Simulation summary

Formula & Symmetry & System & Theory & Remark & Result & experiment \\
\hline
AuCu3Sn4 & P-3m1 & - & PBEsol & - & density of states within about 0.2 eV of the Fermi energy 0.324 states/eV per atom & - \\
CdSrPBr & R3m & - & r²SCAN & - & ΔE$_f$ -1.3 eV atom⁻¹ & - \\
alpha-SnS & Pnma & +1.6% biaxial strain in the (001) plane & LAK & doubtful & conduction-band effective mass 0.28 m_e & unstrained SnS (Pnma): electron mass 0.45 m_e (density-of-states, approximate) \\
Ba$_2$Sr$_2$SiGeS$_8$ & Pm & - & PET-OMAD-S+D3(BJ) (machine-learned potential) & - & bulk elastic modulus 39 GPa & - \\
IrTe6Br3 & R-3c & -0.75% uniaxial strain along [0001] & rev-vdW-DF2 & - & volume per atom 31 Å³/atom & - \\
K$_2$CdSnCl$_6$ & R3 & on the lattice of K2CdSnBr6 & r²SCAN & - & avg. NN distance r$_{NN}$ 2.775 angstrom; ⟨d$_{NN}$⟩ (Cl site, 4-fold coordination) 3.121 angstrom & - \\
Na2O & P42/mnm & - & HSE06 & - & calculated smallest direct gap 2.370 eV & - \\
Y$_3$BiO$_6$ & R$\bar{3}$ & - & PBEsol & - & elastic constant C$_{33}$ 197.9 GPa; elastic constant C$_{44}$ 53.84 GPa; Poisson's ratio (Voigt–Reuss–Hill average) 0.328; polycrystalline longitudinal sound velocity 5.851 km s⁻¹; transverse sound velocity v$_t$ of the polycrystalline aggregate 2.963 km s⁻¹; θ$_D$^el 398.4 K & - \\
Mg$_3$Hg$_2$Se$_5$ & I$\bar{4}$m2 & - & HSE06 & - & calculated electronic band gap 1.4 eV & - \\
CoPd$_5$ & P$\bar{6}$m2 & - & PBEsol & doubtful & magneto-crystalline anisotropy energy per atom (positive values indicate an easy axis) 0.046 meV/atom; magnetocrystalline anisotropy energy density (positive for an easy axis) 0.530 MJ/m³; μ$_{orb}$ of the most magnetic element 0.108 μ_B & - \\
C12H20CoN2O12 & C2/m & at 2 GPa & vdW-DF-C09 & - & total magnetic moment per atom 0.1 μB/atom & - \\
BaSrZr2O6 & Pmm2 & - & PBEsol & - & Voigt–Reuss–Hill shear modulus 82.57 GPa; VRH Young's modulus 210.4 GPa; Poisson's ratio (Voigt–Reuss–Hill average) 0.274; polycrystalline longitudinal sound velocity 6.762 km s⁻¹; transverse sound velocity v$_t$ of the polycrystalline aggregate 3.771 km s⁻¹ & - \\
Mo2InGaO8 & Imm2 & at 2.5 GPa & WC & - & total magnetic moment per atom 0.2 μB/atom & - \\
CaMgTl$_2$Al & I$\bar{4}$m2 & - & optPBE-vdW & - & density of states within about 0.2 eV of the Fermi energy 0.303 states/eV per atom & - \\
Ca2PdAu3In2 & P3m1 & - & LAK & doubtful: it includes the strain energy of another functional's geometry & ΔE$_f$ -0.6 eV atom⁻¹ & - \\
MgZnGa & P6$_3$/mmc & - & HSE06 & - & volume per atom 18 Å³/atom & - \\